A neutral vacancy on the cobalt sublattice (V_{Co}) (next to 8 Co and 4 Pd) in Co3Pd (space group P4/mmm) (32-atom cell) was studied in HSE (remark: doubtful: the run may have ended in a false, metastable or unconverged electronic or spin state), where its net spin magnetic moment per cell equals 50.07 μ_B and its maximum site-projected spin moment equals 2.316 μ_B.
Within HSE, Fr2Te3 (space group Cmc2_1) is found to have a computed smallest valence-to-conduction band gap at the same k-point of 1.358 eV.